DFT results

## cubic C (Fd-3m, #227), primary C recoil, 4-fold coordinated by C, 184 atoms in the cell, 0 K, knock-on direction ≈3° from [100] and 52° from an outward bond vector, C atom 3.5 Å ahead and 0.2 Å off that line
r2SCAN molecular dynamics results
greatest kinetic energy of any other atom (after a recoil of 11.9 eV): 1.2 eV
greatest kinetic energy of any other atom (after a recoil of 17.2 eV): 1.3 eV
greatest kinetic energy of any other atom (after a recoil of 20.6 eV): 3.2 eV
greatest kinetic energy of any other atom (after a recoil of 24.8 eV): 2.1 eV
greatest kinetic energy of any other atom (after a recoil of 29.7 eV): 2.4 eV
greatest kinetic energy of any other atom (after a recoil of 32.6 eV): 2.5 eV

## gaseous Ga(SH), name: (sulfanyl)gallium
ωB97X-D3(BJ) results
harmonic wavenumber (mode 1 of 3 in ascending order): 357 cm-1
harmonic wavenumber (mode 2 of 3 in ascending order): 504 cm-1
harmonic wavenumber (mode 3 of 3 in ascending order): 2728 cm-1

## a-In–Ga–Zn–O with cation ratio In:Ga:Zn = 4:1:1, O atom (neighbours Zn at 1.99 Å (which has 3 O), In at 2.15 Å (6 O), In at 2.17 Å (6 O); 2.88 Å from the defect) at interstitial H (charge -1; as H on metal; nearest metals Zn at 1.6 Å, In at 1.8 Å, In at 3.0 Å, Ga at 3.2 Å and In at 3.2 Å)
LAK ΔSCF on r2SCAN geometries results
remark: not checked against measurements; a learned potential made the glass; usually not the lowest form at this charge; without the cell's charged background, about 0.2 eV higher per unit of positive charge
core-level O 1s binding-energy shift (relative to its element's mean in the defect-free film): -0.59 eV

## amorphous SiO2, one He atom, at one cell's bottleneck, in a ring of 7 Si and 7 O atoms, centred 2.12 Å from the nearest atom of the undisturbed glass, closest contact He to O 2.35 Å
transition-state theory on r2SCAN+rVV10 results
remark: not checked against measurements; a learned potential made the glass; uncertain by an order of magnitude or more
log10 of the permeability in mol/(m s Pa) (that cell's, dilute gas, 25 °C): -16.7
log10 of the permeability in mol/(m s Pa) (that cell's, dilute gas, 200 °C): -15.3
log10 of the permeability in mol/(m s Pa) (that cell's, dilute gas, 400 °C): -14.6
log10 of the permeability in mol/(m s Pa) (that cell's, dilute gas, 900 °C): -13.9